Compound, System, Functional, Remark, Reaction energy of the ligand's uptake [eV]
HfF4(-111), "reaction HfCl3* + F* + HCl(g) → HfCl4* + HF(g) at a top Hf atom (originally bonded to 6 F), 1.78 nm² cell", ωB97M-V//r2SCAN+rVV10, not checked against measurements; a state may be metastable, 0.76
GaF3(01-12) + 1 GaF3 unit, "reaction Ga* + F* + Si(CH3)3(OCH3)(g) → Ga(OCH3)* + SiF(CH3)3(g) at the added Ga atom (originally bonded to 6 F), 2.01 nm² cell", rev-vdW-DF2//r2SCAN+rVV10, not checked against measurements; a state may be metastable, -0.92
fluorinated (-111) surface of monoclinic ZrO2 with 18.0 F atoms per nm², "reaction Zr(OH)* + F* + H2O(g) → Zr(OH)2* + HF(g) at a top Zr atom (originally bonded to 6 F; already out on the surface, 6.4 Å from its lattice site), in a rebuilt form of the surface, 1.33 nm² cell", RPBE//r2SCAN+rVV10, "not checked against measurements; a state may be metastable; includes a rearrangement of the surface; the surface has many rebuilt forms, and lower ones may exist; the surface is metastable, as it has a lower form", 0.15
6-fold site of α-AlF3(01-12), "reaction Al* + F* + SiCl4(g) → AlCl* + SiFCl3(g) at a top Al atom (originally bonded to 6 F), 1.92 nm² cell", RPBE//r2SCAN+rVV10, not checked against measurements, -0.04